| crystal | symmetry | theory | remark | Pugh's ratio B/G | longitudinal speed of sound [km s⁻¹] | shear wave velocity [km s⁻¹] | average sound speed v_avg [km s⁻¹] | Debye characteristic temperature [K] | minimum lattice thermal conductivity [W/(m·K)] |
|---|---|---|---|---|---|---|---|---|---|
| Cr3GaC2 | P63/mmc | r2SCAN | metallic, and in good metals electrons carry most of the heat | 2.27 | 6.12 | 3.22 | 3.60 | 484 | 1.4 |
| Cs2Ru(NO)(C2O4)Cl3 | P-1 | r2SCAN | - | 2.25 | 2.63 | 1.39 | 1.55 | 167 | 0.39 |
| BaYSe2 (barium yttrium selenide) | R-3m | r2SCAN+rVV10 | metallic, and in good metals electrons carry most of the heat | 1.71 | 4.42 | 2.53 | 2.81 | 274 | 0.56 |
| intermetallic MgCoSn | P4/nmm | r2SCAN | metallic, and in good metals electrons carry most of the heat | 2.18 | 4.24 | 2.26 | 2.52 | 284 | 0.70 |
| BaNb5O8 (barium niobium oxide) | P4/m | r2SCAN | metallic, and in good metals electrons carry most of the heat | 2.02 | 6.80 | 3.71 | 4.14 | 525 | 1.4 |
| intermetallic LiCaBi | Pnma | r2SCAN+rVV10 | - | 1.29 | 3.60 | 2.22 | 2.45 | 247 | 0.51 |
| intermetallic CaPd3Zn2 | P6/mmm | r2SCAN | metallic, and in good metals electrons carry most of the heat | 2.19 | 4.80 | 2.55 | 2.85 | 326 | 0.81 |
| Ba3Nb2O2(PO4)4 | P-1 | r2SCAN | - | 2.19 | 4.63 | 2.47 | 2.75 | 331 | 0.87 |
| KNa2AuO2 (potassium sodium gold oxide) | Pnnm | r2SCAN | - | 1.74 | 3.65 | 2.08 | 2.31 | 264 | 0.64 |
| Ca2FePtO6 (calcium iron platinum oxide) | C2/m | r2SCAN+U | - | 3.16 | 6.30 | 2.97 | 3.34 | 441 | 1.3 |
| intermetallic MnPd7 | Fm-3m | r2SCAN | metallic, and in good metals electrons carry most of the heat | 3.06 | 4.76 | 2.27 | 2.55 | 309 | 0.85 |
| Sr2CoZnN (strontium cobalt zinc nitride) | P4/mmm | r2SCAN | metallic, and in good metals electrons carry most of the heat | 1.75 | 4.58 | 2.61 | 2.90 | 312 | 0.71 |
| selenium disulphide (SeS2) | P1 | r2SCAN+rVV10 | - | 1.78 | 2.56 | 1.45 | 1.61 | 158 | 0.33 |
| CaCu2ZnSi (calcium copper zinc silicide) | Imm2 | r2SCAN | metallic, and in good metals electrons carry most of the heat | 2.72 | 4.94 | 2.45 | 2.75 | 320 | 0.84 |
| Li5TlO4 (lithium thallium oxide) | P42/nmc | r2SCAN | - | 1.76 | 5.51 | 3.14 | 3.48 | 478 | 1.4 |
| Pd4Pt2Bi | C2/m | r2SCAN | metallic, and in good metals electrons carry most of the heat | 5.43 | 3.83 | 1.47 | 1.67 | 196 | 0.59 |
| intermetallic CuZn3Ga | Cmcm | r2SCAN | metallic, and in good metals electrons carry most of the heat | 2.04 | 4.46 | 2.43 | 2.71 | 332 | 0.88 |
| Y2AuAl6Ge4 | R-3m | r2SCAN | metallic, and in good metals electrons carry most of the heat | 1.73 | 5.41 | 3.09 | 3.44 | 376 | 0.87 |
| YWN3 | Cmcm | r2SCAN | - | 2.02 | 5.81 | 3.17 | 3.54 | 441 | 1.2 |
| AgAlGe2O6 | C2/c | r2SCAN | - | 2.38 | 4.41 | 2.29 | 2.56 | 318 | 0.87 |
| orthoferrite samarium ferrite | Pnma | r2SCAN+U | - | 2.17 | 6.52 | 3.49 | 3.90 | 511 | 1.5 |
| αII-oxovanadium(V) phosphate | - | r2SCAN+rVV10 | - | 1.02 | 5.82 | 3.79 | 4.16 | 552 | 1.5 |
| intermetallic La2Cu3ZnAl4 | P-4m2 | r2SCAN | metallic, and in good metals electrons carry most of the heat | 1.91 | 5.13 | 2.85 | 3.17 | 354 | 0.85 |
| ZnV2O2F8 | P-1 | r2SCAN+rVV10 | - | 1.51 | 3.43 | 2.03 | 2.25 | 282 | 0.74 |